First-principles data

When Ti₂V₄O₉ (P3̄c1, no. 165) is calculated with r2SCAN+U and HSE06, the electronic permittivity is 9.17, the ionic permittivity is 13.3, the refractive index is 3.03, the birefringence is 1.115, the reflectance below the gap is 0.254 and the electronic polarisability is 27.0 Å³ per formula unit.
When NaNi(SO₄)F·2H₂O (P2₁/m, no. 11) is calculated with r2SCAN+U and HSE06, the electronic permittivity is 2.38, the ionic permittivity is 3.87, the refractive index is 1.54, the birefringence is 0.042, the reflectance below the gap is 0.046 and the electronic polarisability is 10.0 Å³ per formula unit.
When SrFeRhO6 (P312) is calculated with HSE06 hybrid DFT, the electronic permittivity is 7.44, the refractive index is 2.73, the birefringence is 1.147, the reflectance below the gap is 0.215 and the electronic polarisability is 19.2 Å³ per formula unit.
When GaAlO₃ (Pna2₁, no. 33) is calculated with HSE06 hybrid DFT, the electronic permittivity is 3.34, the refractive index is 1.83, the birefringence is 0.009, the reflectance below the gap is 0.086 and the electronic polarisability is 5.03 Å³ per formula unit.
We ran HSE06 hybrid DFT on silver vanadium phosphorus oxide (Ag₂VO₂(PO₄)) (C2/m, no. 12) and found that its electronic permittivity is 4.06, its refractive index is 2.01, its birefringence is 0.156, its reflectance below the gap is 0.113 and its electronic polarisability is 14.7 Å³ per formula unit.
Experimentally, SrSO4 (Pnma) has a refractive index of 1.622 (celestine) and a size of the birefringence of 0.009 (celestine, at 589 nm, gamma minus alpha). When celestine (SrSO4) (Pnma) is calculated with r2SCAN meta-GGA (remark: has imaginary modes), the electronic permittivity is 2.68, the refractive index is 1.64, the birefringence is 0.011, the reflectance below the gap is 0.058, the electronic polarisability is 6.60 Å³ per formula unit and the highest polar longitudinal frequency is 1263 cm-1.
We ran HSE06 hybrid DFT on Fe6OF11 (Cm) and found that its electronic permittivity is 2.66, its refractive index is 1.63, its birefringence is 0.082, its reflectance below the gap is 0.058 and its electronic polarisability is 18.4 Å³ per formula unit.
We ran r2SCAN meta-GGA on LiCuO (I4/mmm, no. 139) and found that its electronic permittivity is 5.45, its ionic permittivity is 2.44, its refractive index is 2.34, its birefringence is 0.143, its reflectance below the gap is 0.160 and its electronic polarisability is 4.80 Å³ per formula unit.